DFT results

P_Si at the Σ3 (112)[1-10] STGB in fluorite-type CoSi2, 2.89 solute atoms per nm² by r2SCAN meta-GGA (remark: the solute's site lies off the boundary plane) → shortest P-Co distance 2.15 Å, shortest P-Si distance 2.55 Å, Bader charge of the P solute -0.50 e, expansion normal to the boundary, relative to the clean one -0.03 Å